Simulation summary

1. PdSi (space group Pnma, orthorhombic), free-standing 1.36 nm diameter [010] nanowire, 34 atoms per repeat, as Pd17Si17, 300 K, current along the wire: RPBE on rescaled r2SCAN geometries (remark: not checked against measurements) ballistic conductance 8.06 G₀, ballistic conductance per cross-sectional area 0.419 ×10¹⁵ S/m², ratio to the bulk's ballistic conductance per area 0.862, ratio to the bulk's conductivity (at the same constant relaxation time) 0.471
2. NbSi2 (space group P6222, hexagonal), vacancy-assisted Ag migration, on Nb's site, paired with a vacancy of Nb: r2SCAN meta-GGA (remark: not checked against measurements; an upper bound; activation energies built on it missed their lab check) migration barrier (in all three dimensions) 4.75 eV, top of the highest hop in which the guest moves (above the lowest guest-vacancy pair) 3.19 eV
3. Zn at an Ta site in a-Ru37Ta37N26, mean over sites: r2SCAN meta-GGA (remark: not checked against measurements; a learned potential made the glass; only 2 sites gave a value; sites were chosen for an easy hop of the host's atom) binding energy to a neighbouring Ta vacancy (positive if they attract) -0.39 eV
4. heavily doped GaSb (F-43m) with 3.12% substitution of Sb by S ([S] = 5.5×10²⁰ cm⁻³), periodic array of neutral dopants, at the undoped r2SCAN+rVV10 lattice, no spin-orbit coupling: LAK on r2SCAN geometries (remark: not checked against measurements) energy of the conduction valley at L relative to the band edge (undoped host) 0.126 eV, change on doping in the energy of the conduction valley at L relative to the band edge 0.084 eV, energy of the conduction valley at 0.81 of the way from Γ to X relative to the band edge (undoped host) 0.455 eV, change on doping in the energy of the conduction valley at 0.81 of the way from Γ to X relative to the band edge 0.151 eV
5. Al7BN8 (space group Cm, monoclinic), C on the B site (CB), an ordered alloy, in the growth that favours it most, with chemical potentials relative to the elements of 0 eV for C and -1.72 eV for B: r2SCAN with HSE06 band edges (remark: the host itself is unstable; the chemical potentials are unsure; an unsure finite-size correction; not checked against measurements) formation energy with Fermi level at valence band top (charge -3) 16.50 eV
6. beta-Ga2O3 (space group C2/m), Ir on Ga's site, charge +1, spin 1/2, on the Ga site with 6 O at a mean 2.00 Å, about Cs symmetry, nucleus: Ir with 6 O at 1.95 to 2.04 Å, part of the defect and with the most spin: PBEsol on HSE06 geometries (remark: transition-metal guests' couplings missed their lab check; much of the isotropic part may be the PAW potential's error; the PAW potential made test molecules' isotropic parts too large; the orbital term is left out, and may be large; the isotropic part lacks core polarization) isotropic ¹⁹³Ir hyperfine coupling a -39.3 MHz
7. a-InGaZnO4 (6.9 OH/nm²), band of the symmetric C-H stretch of CH3 bonded to Si (the lower in wavenumber of 2 such; one mode per cell) at the reacting site after the step O-H* + O-SiMe2(NMe2)* → (O)2SiMe2* + HNMe2 (earlier: SiMe2(NMe2)2 binds at O-H and loses NMe2 as HNMe2), 1.2 nm² cell: DFT (PBEsol) (remark: such values missed their lab check in r2SCAN+rVV10; one small patch, and a learned potential made the glass; the product may have lower forms) harmonic wavenumber 2918 cm-1
8. single Hf adatom at an A step (with a square microfacet) of Al(111): r2SCAN+rVV10 (remark: the adatom is metastable, as it's lower once it enters or rearranges the surface) distance to the nearest Al atom (at the step's foot) 2.67 Å, magnitude of its Hirshfeld spin moment (at the step's foot) 0.00 μB
9. GaN(0001), with H on three in four of the top Ga atoms, recoil ejection of N from the surface, kick along the outward normal to the N atom, which has 4 N-Ga bonds to the surface and lies 2.31 Å below the highest atom, 1.05 nm² cell at 0 K, one trajectory after a recoil of 11.93 eV: r2SCAN molecular dynamics magnetic moment within the N's atomic spheres (at 4.29 fs) 0.00 μB, magnetic moment within the N's atomic spheres (at 8.95 fs) 0.00 μB, magnetic moment within the N's atomic spheres (at 13.29 fs) 0.00 μB, magnetic moment within the N's atomic spheres (at 20.12 fs) 0.89 μB, magnetic moment within the N's atomic spheres (at 27.63 fs) 1.20 μB, magnetic moment within the N's atomic spheres (at 37.94 fs) 1.56 μB
10. amorphous Ga-Zn mixed oxide with a molar Ga-to-Zn ratio of 1:1, Zn atom (bonded to 4 O; 3.60 Å from the defect) at interstitial H (charge -1; as a hydroxyl; nearest metals Zn at 2.4 Å, Ga at 2.5 Å, Ga at 2.6 Å, Zn at 2.6 Å and Ga at 2.9 Å): r2SCAN meta-GGA (remark: not checked against measurements; a learned potential made the glass; metals trap two of the electrons; without the cell's charged background, about 0.2 eV higher per unit of positive charge; with the core hole its sign may differ) initial-state Zn 1s binding-energy shift (relative to its element's mean in the defect-free film) -0.05 eV, initial-state Zn 1s binding-energy shift (relative to the same atom without the defect) -0.10 eV
11. an Al vacancy near the interface of Al2O3 on Al0.25Ga0.75N(0001), 3.4 Å into the Al0.25Ga0.75N from interface 1, the Ga face, (0001), of Al0.25Ga0.75N against Al2O3, at a site bonded to 4 N: HSE06 hybrid DFT (remark: one site in one model; this method missed its lab check) vertical level above valence band of Al0.25Ga0.75N (charge -2 to -3) 3.23 eV, relaxation energy after the vertical transition (charge -2 to -3) 0.74 eV, vertical level above valence band of Al0.25Ga0.75N (charge -3 to -2) 1.84 eV, relaxation energy after the vertical transition (charge -3 to -2) 0.65 eV, mass-weighted displacement ΔQ between the charge states (-2/-3) 1.8 amu^½ Å
12. aqueous cleavage of the Sn-O bond of Sn(CH3)(OH)2-OSn(OH)2CH3 (a cluster model of a tin-oxo resist) by Cl⁻, 3 further explicit waters, etchant at 1 mol/L, a path on which the metal first binds the new group: PBE0-D3(BJ)/SMD//B3LYP-D4 (remark: this method missed its lab check; the metal has fewer neighbors than in many solids, so may react far more easily than its film; the metal may hold too few waters; ωB97M-V's barriers on metals are below measured ones; forms with a further bridge, which can be much lower, were left out) log10 of the Eyring rate per bond in s⁻¹ (25 °C, 1 mol/L of etchant) 7.8